Calculated properties

When Rb3AcNp2Te6 [C2/m] is calculated with r2SCAN+rVV10, the net magnetic moment is 0.67 μB per atom. When Li2TaVSe4 [P-6m2] is calculated with r²SCAN, the mean Bader basin volume (Li) is 3.6 Å³, the mean Bader basin volume (Ta) is 15.0 Å³, the mean Bader basin volume (V) is 10.9 Å³ and the mean Bader basin volume (Se) is 27.6 Å³. We ran r²SCAN on CaYRh2 [Fm-3m] and found that its absorption of a small sphere in water (400 to 700 nm) is 28 μm²/μm³ and its absorption of a small sphere in water (700 to 1350 nm) is 5.5 μm²/μm³. When La2CuScS5 [Pnma] is calculated with r²SCAN, the quadrupole coupling size (Sc) is 6.46 MHz and the highest NQR line (Sc) is 1.34 MHz. We ran r2SCAN+rVV10 on GaSn4Te5 [Immm] and found that its mean Bader charge (Ga) is 0.47 e, its mean Bader charge (Sn) is 0.68 e and its mean Bader charge (Te) is -0.64 e. When Ba2B6O9(OH)4 [P21] is calculated with r²SCAN, the elastic constant (C44) is 36.1 GPa, the elastic constant (C55) is 30.1 GPa, the elastic constant (C66) is 54.4 GPa, the elastic constant (C15) is -1.9 GPa, the elastic constant (C25) is 5.9 GPa and the elastic constant (C35) is 7.0 GPa. We ran HSE on BaLaInSe4 [P21/m] and found that its theoretical least direct gap is 2.18 eV and its theoretical band gap with spin-orbit coupling is 1.90 eV. We ran r2SCAN+U+rVV10 on Li2MnUCl8 [P2/m] and found that its net magnetic moment is 0.00 μB per atom.